According to PBEsol+DMFT at 600 K, paramagnetic, MnB2O4 (C2/c) (double counting: following, kelvin: 600) has a calculated energy gap of the paramagnetic state from dynamical mean-field theory of 6.0 eV, a largest screened local moment along one axis from paramagnetic DMFT of 4.9 Bohr magnetons and a maximum instantaneous local moment along a single axis (DMFT) of 4.88 Bohr magnetons.
According to r2SCAN+U, monoclinic Cu1 K1 Mn2 O6 (C2/m, #12) has a magnetization M of 0.00 μB per atom.
According to r²SCAN, tetragonal As2 B1 Li3 Se8 (P-4, #81) has a ΔE_f of -0.48 eV atom⁻¹.
According to r²SCAN, tetragonal In5 Ir1 Sm1 (P4/mmm, #123) (remark: 4f moments left out) has a magnetization M of 0.00 μB per atom.
At the HSE06 level, monoclinic Mo1 O2 Rb2 S2 (C2/c, #15) shows a calculated direct gap E_g^dir of 3.16 eV.
At the r2SCAN+U level, NaSrFeIrO6 (R3) shows a calculated direct gap E_g^dir of 0.79 eV.
At the r²SCAN level, cubic Fe2 S4 Si1 (Fd-3m, #227) (without spin polarization) shows a ΔE_f of -0.39 eV atom⁻¹.
At the PBEsol against the same mixture level, trigonal Ag1 Cl1 Sb1 (P-3m1, #164) (compare: mixture) shows a formation energy with respect to competing phases (PBEsol) of 135 meV/atom.